Simulation summary

Calculations on Ga8AsBr8Cl7 in No. 5 with rev-vdW-DF2 yield a volume of 30 Å³/atom.
Calculations on CuSi in Immm with r2SCAN meta-GGA yield a volume of 14 Å³/atom.
Calculations on Li10BaLa4Al4SiO20 in No. 121 with HSE06 hybrid DFT yield a volume of 11 Å³/atom.
With r2SCAN meta-GGA, we obtain for Ti6C4Sb3 in P-6m2 a volume of 15 Å³/atom.
With r²SCAN+rVV10, we obtain for Ba5Sb3 in P63/mcm a volume of 42 Å³/atom.
Calculations on V2SiO4 in No. 62 with r2SCAN meta-GGA (remark: the magnetic order is undecided) yield a largest atomic moment of 2.24 μB, a magnetisation of 0.00 T and a lead of parallel spins over the best other order of -92 meV per magnetic atom.
With r²SCAN+rVV10, we obtain for Hg2(S3)(SO4) in No. 2 a shear modulus of 12 GPa and a Young's modulus of 31 GPa.
Calculations on the (211) surface of V3Re4Al in I4/mmm with r2SCAN meta-GGA yield a work function of 4.1 eV.